- ZnTe (space group P63mc): an optimally tuned hybrid (PBE-based, with a spin-orbit correction) calculated difference between the minimum direct gap and the fundamental gap with the optimally tuned hybrid functional 0.00 eV
- Mg2Si (space group Fm-3m): an optimally tuned hybrid (PBE-based) calculated difference between the minimum direct gap and the fundamental gap with the optimally tuned hybrid functional 1.90 eV, optimally tuned short-range exact-exchange fraction 15.7 %, spread of the Wannier function used for tuning 4.76 Å²
- NaGe2N3 (space group Cmc21): an optimally tuned hybrid (PBE-based, with a spin-orbit correction) calculated difference between the minimum direct gap and the fundamental gap with the optimally tuned hybrid functional 0.13 eV
- cubic Zr$_3$SnO$_8$ (space group P$\bar{4}$3m): an optimally tuned hybrid (PBE-based, with a spin-orbit correction) calculated difference between the minimum direct gap and the fundamental gap with the optimally tuned hybrid functional 0.04 eV
- monoclinic Rb$_2$Mg$_2$Te$_3$ (space group C2/c): an optimally tuned hybrid (PBE-based, with a spin-orbit correction) calculated difference between the minimum direct gap and the fundamental gap with the optimally tuned hybrid functional 0.00 eV
- trigonal AlSiCN (space group P3m1): an optimally tuned hybrid (PBE-based) calculated difference between the minimum direct gap and the fundamental gap with the optimally tuned hybrid functional 0.97 eV, optimally tuned short-range exact-exchange fraction 26.2 %, spread of the Wannier function used for tuning 1.81 Å²
- RbCaZrF7 (space group Cmcm): an optimally tuned hybrid (PBE-based, with a spin-orbit correction) calculated difference between the minimum direct gap and the fundamental gap with the optimally tuned hybrid functional 0.00 eV
- tetragonal Al$_2$BiAs (space group I$\bar{4}$2d): an optimally tuned hybrid (PBE-based, with a spin-orbit correction) calculated difference between the minimum direct gap and the fundamental gap with the optimally tuned hybrid functional 0.00 eV
- orthorhombic AgMgGaSe$_3$ (space group C222): an optimally tuned hybrid (PBE-based, with a spin-orbit correction) calculated difference between the minimum direct gap and the fundamental gap with the optimally tuned hybrid functional 0.00 eV
- rhombohedral InAl(BO$_3$)$_2$ (space group R$\bar{3}$): an optimally tuned hybrid (PBE-based, with a spin-orbit correction) calculated difference between the minimum direct gap and the fundamental gap with the optimally tuned hybrid functional 0.05 eV
- smithsonite (ZnCO3) (space group R-3c): an optimally tuned hybrid (PBE-based, with a spin-orbit correction) calculated difference between the minimum direct gap and the fundamental gap with the optimally tuned hybrid functional 0.98 eV
- pyrochlore Cd$_2$Sb$_2$O$_7$: an optimally tuned hybrid (PBE-based, with a spin-orbit correction) calculated difference between the minimum direct gap and the fundamental gap with the optimally tuned hybrid functional 0.11 eV
- (CH7N4)2(C3H2N8) (space group P21): an optimally tuned hybrid (PBE-based) calculated difference between the minimum direct gap and the fundamental gap with the optimally tuned hybrid functional 0.11 eV, optimally tuned short-range exact-exchange fraction 38.2 %, spread of the Wannier function used for tuning 2.66 Å²
- orthorhombic SnB$_4$S$_7$ (space group Pmn2$_1$): an optimally tuned hybrid (PBE-based, with a spin-orbit correction) calculated difference between the minimum direct gap and the fundamental gap with the optimally tuned hybrid functional 0.21 eV
- pyrochlore Nd$_2$Sn$_2$O$_7$: an optimally tuned hybrid (PBE-based) (remark: 4f levels left out) calculated difference between the minimum direct gap and the fundamental gap with the optimally tuned hybrid functional 0.00 eV, optimally tuned short-range exact-exchange fraction 24.9 %, spread of the Wannier function used for tuning 1.14 Å²
- orthorhombic BiO(IO$_3$) (space group Pca2$_1$): an optimally tuned hybrid (PBE-based, with a spin-orbit correction) calculated difference between the minimum direct gap and the fundamental gap with the optimally tuned hybrid functional 0.24 eV
- tetragonal BaO2 (space group I4/mmm): an optimally tuned hybrid (PBE-based, with a spin-orbit correction) calculated difference between the minimum direct gap and the fundamental gap with the optimally tuned hybrid functional 0.00 eV
- MgSc2O4 (space group Fd-3m): an optimally tuned hybrid (PBE-based) calculated difference between the minimum direct gap and the fundamental gap with the optimally tuned hybrid functional 0.00 eV, optimally tuned short-range exact-exchange fraction 28.9 %, spread of the Wannier function used for tuning 1.05 Å²
- orthorhombic Mg$_2$GeSiN$_4$ (space group Pmn2$_1$): an optimally tuned hybrid (PBE-based, with a spin-orbit correction) calculated difference between the minimum direct gap and the fundamental gap with the optimally tuned hybrid functional 0.00 eV
- monoclinic Sc$_2$Ti$_2$O$_7$ (space group C2/m): an optimally tuned hybrid (PBE-based) calculated difference between the minimum direct gap and the fundamental gap with the optimally tuned hybrid functional 0.14 eV, optimally tuned short-range exact-exchange fraction 24.8 %, spread of the Wannier function used for tuning 1.07 Å²
- orthorhombic SrSbF$_5$ (space group Pbcm): an optimally tuned hybrid (PBE-based, with a spin-orbit correction) calculated difference between the minimum direct gap and the fundamental gap with the optimally tuned hybrid functional 0.19 eV
- sulvanite-type Cu$_3$VTe$_4$: an optimally tuned hybrid (PBE-based, with a spin-orbit correction) calculated difference between the minimum direct gap and the fundamental gap with the optimally tuned hybrid functional 0.31 eV
- Cs4In2S5 (space group P-1): an optimally tuned hybrid (PBE-based, with a spin-orbit correction) calculated difference between the minimum direct gap and the fundamental gap with the optimally tuned hybrid functional 0.00 eV
- trigonal AlGeO$_3$ (space group P$\bar{3}$1m): an optimally tuned hybrid (PBE-based, with a spin-orbit correction) calculated difference between the minimum direct gap and the fundamental gap with the optimally tuned hybrid functional 0.00 eV